DFT results

[r2SCAN] amorphous-phase InGaZnO4, In atom (bonded to 6 O; 3.93 Å from the defect) at an O vacancy holding one H (charge +1; as H on metal; the missing O was bonded to 3 In and 1 Zn; nearest metals Zn at 1.9 Å, In at 2.0 Å, In at 2.4 Å, In at 2.4 Å and Ga at 3.5 Å) (remark: such values missed their lab check, which had only other elements; a learned potential made the glass): ¹¹⁵In nuclear quadrupole coupling constant (C_Q) = -378 MHz, η (EFG) = 0.57